1. rhombohedral GdSbTe3 (space group R3m): r2SCAN+rVV10 electrons per atom (filled shells, Gd 5d) 2.0, electrons per atom (filled shells, Gd 4f) 7.1, band centre from the valence band top (filled shells, Gd 4f) -5.24 eV, electrons per atom (filled shells, Sb 5s) 1.9, band centre from the valence band top (filled shells, Sb 5s) -8.95 eV, electrons per atom (filled shells, Sb 5p) 2.7
2. Zn3AsICl2 (space group Pm): r2SCAN+rVV10 electrons per atom (filled shells, I 5p) 5.5, band centre from the valence band top (filled shells, I 5p) -3.03 eV, electrons per atom (filled shells, Cl 3p) 5.7, band centre from the valence band top (filled shells, Cl 3p) -4.12 eV
3. triclinic C30H28S2 (space group P-1): r2SCAN+rVV10 electrons per atom (filled shells, C 2p) 3.1, electrons per atom (filled shells, H 1s) 0.7, band centre from the valence band top (filled shells, H 1s) -5.45 eV, electrons per atom (filled shells, S 3p) 3.9, band centre from the valence band top (filled shells, S 3p) -4.13 eV
4. Nb (space group P63/mmc): r2SCAN meta-GGA electrons per atom (filled shells, Nb 4d) 4.2, band centre from the Fermi level (filled shells, Nb 4d) -1.73 eV
5. tetragonal HfTiPd (space group P4/mmm): r2SCAN meta-GGA electrons per atom (filled shells, Hf 5d) 3.1, band centre from the Fermi level (filled shells, Hf 5d) -1.82 eV, electrons per atom (filled shells, Ti 3d) 2.8, band centre from the Fermi level (filled shells, Ti 3d) -1.46 eV, electrons per atom (filled shells, Pd 4d) 9.2, band centre from the Fermi level (filled shells, Pd 4d) -3.89 eV
6. monoclinic GeIrSe4 (space group C2/m): r2SCAN+rVV10 electrons per atom (filled shells, Ge 4s) 1.4, band centre from the Fermi level (filled shells, Ge 4s) -8.51 eV, electrons per atom (filled shells, Ge 4p) 2.3, electrons per atom (filled shells, Ir 5d) 7.6, band centre from the Fermi level (filled shells, Ir 5d) -2.77 eV, electrons per atom (filled shells, Se 4p) 4.3
7. trigonal Ta2NbTe2Se4 (space group P3m1): r2SCAN+rVV10 electrons per atom (filled shells, Ta 5d) 3.8, electrons per atom (filled shells, Nb 4d) 4.3, band centre from the Fermi level (filled shells, Nb 4d) -2.19 eV, electrons per atom (filled shells, Te 5s) 1.8, band centre from the Fermi level (filled shells, Te 5s) -11.02 eV, electrons per atom (filled shells, Te 5p) 4.1
8. CaNiRhGe2 (space group I-4m2): r2SCAN meta-GGA electrons per atom (filled shells, Ni 3d) 8.9, band centre from the Fermi level (filled shells, Ni 3d) -2.21 eV, electrons per atom (filled shells, Rh 4d) 8.5, band centre from the Fermi level (filled shells, Rh 4d) -3.12 eV, electrons per atom (filled shells, Ge 4s) 1.5, band centre from the Fermi level (filled shells, Ge 4s) -9.30 eV